First-principles data

At the r2SCAN+rVV10 level, H6K3Re [Fm-3m] shows a crystal density of 3.37 g cm⁻³, an E_compound − E_competing phases of 169 meV per atom and a cohesive energy of the solid of 2.62 eV per atom. At the r2SCAN meta-GGA level, AgF6KPt [F-43m] shows a crystal density of 5.83 g cm⁻³ and a cohesive energy of the solid of 3.51 eV per atom.